Computed values

[TASK] monoclinic Zn4SSe2Te (Cm, No. 8): reciprocal of the direction-averaged inverse hole effective mass = 0.358 m_0
[PBE+D3] Si3P4 (P31c): reciprocal of the direction-averaged inverse hole effective mass = 1.538 m_0
[LDA] monoclinic Pb3SnTi2O9 (Cm, No. 8), uniaxial strain ε = -0.5% along [010] (remark: doubtful: the cell may not be fully relaxed): reciprocal of the direction-averaged inverse hole effective mass = 0.576 m_0, ΔE vs. the undeformed cell = 0.232 meV per atom, uniaxial stress σ (positive in tension) = -1.171 GPa
[PBE] orthorhombic BaPbZrHfO6 (Pmm2, No. 25) (remark: doubtful): reciprocal of the direction-averaged inverse hole effective mass = 0.646 m_0
[WC] monoclinic SnSi3O8 (C2/m, No. 12), at a pressure of 3 GPa: reciprocal of the direction-averaged inverse hole effective mass = 1.336 m_0
[PBE] anatase titanium dioxide (I41/amd, No. 141): reciprocal of the direction-averaged inverse hole effective mass = 1.486 m_0 [measured: hole mass 0.8 m_e (anatase)]
[LDA] monoclinic In8TeSSe6 (Cm, No. 8) (remark: doubtful: the gap is so narrow that the bands may be inverted): reciprocal of the direction-averaged inverse hole effective mass = 0.086 m_0
[PBEsol] trigonal Zn6S3SeTe2 (P3m1, No. 156), -1.6% (0001) biaxial strain (remark: doubtful: the gap is so narrow that the bands may be inverted): reciprocal of the direction-averaged inverse hole effective mass = 0.238 m_0
[AM05] hexagonal gallium phosphide, -1.5% (0001) biaxial strain: reciprocal of the direction-averaged inverse hole effective mass = 0.253 m_0 [measured: unstrained GaP (F-43m): hole mass 0.5 m_e (mean value)]
[LDA] monoclinic InGaB2N4 (Pm, No. 6): reciprocal of the direction-averaged inverse hole effective mass = 0.488 m_0
[PBE] GeSi3O8 (Cmmm), -2.25% uniaxial strain along [010], other dimensions held: reciprocal of the direction-averaged inverse hole effective mass = 1.259 m_0, uniaxial stress σ (positive in tension) = -13.00 GPa
[PBE] rhombohedral Sr2Cl2BrI (R3m, No. 160), +2.4% (0001) biaxial strain: reciprocal of the direction-averaged inverse hole effective mass = 1.642 m_0, ΔE vs. the undeformed cell = 2.632 meV per atom, mean biaxial stress (tension positive) = 0.533 GPa